Calculated properties

[SevenNet-0 (machine-learned potential)] rhombohedral ThNF (R-3m), +2.25% (0001) biaxial strain, out-of-plane dimension fixed: strain energy Es = 15.04 meV per atom, average in-plane normal stress (+ tensile, − compressive) = 6.436 GPa
[PET-OMAD-S (machine-learned potential)] monoclinic Ag2Pt5Pd (P2/m): enthalpy of formation = -0.01 eV atom⁻¹
[HSE12] trigonal Au2Pt (P-3m1): DOS within ~0.4 eV of EF = 0.297 states/eV per atom
[PBEsol+U] monoclinic Cd2ZnMgS2Se2 (Pm): atomic volume = 24.2 Å^3/atom
[HSE12] rhombohedral Hg2Cd3Se5 (R3m): theoretical minimum vertical band gap = 0.959 eV
[DFT (r2SCAN)] Ta5Pt (Cmmm): lowest optical phonon frequency at Γ (imaginary shown as negative) = 82.16 cm^-1
[SevenNet-0 (machine-learned potential)] tetragonal AlNi4ZnP (P4/mmm): c44 = 38.44 GPa, VRH Poisson's ratio = 0.385, longitudinal sound speed in the polycrystalline material = 5.559 km/s, transverse sound velocity vt of the polycrystalline aggregate = 2.404 km/s, Debye temperature ΘD from the average sound velocity = 352.3 K
[AM05] tetragonal Ga2InP3 (I-4m2): theoretical minimum vertical band gap = 1.172 eV
[WC] tetragonal AgZnScY (P4mm): DOS within ~0.2 eV of EF = 0.970 states/eV per atom, average vF = 2.529 10⁵ m/s
[DD-RSH-CAM] stannite-type ZnCu2SiTe4, at 6 GPa: theoretical minimum vertical band gap = 1.506 eV [experimental value: ZnCu2SiTe4 (stannite, I-42m) at ambient pressure: band gap 1.47 eV (300 K, direct)]
[BEEF-vdW] orthorhombic AuRbSe (Cmcm): enthalpy of formation = -0.80 eV atom⁻¹
[DFT (PBEsol)] InBi2AsTa4O16 (P1): mean clamped-ion dielectric constant = 5.937, static refractive index n(0) averaged over directions = 2.437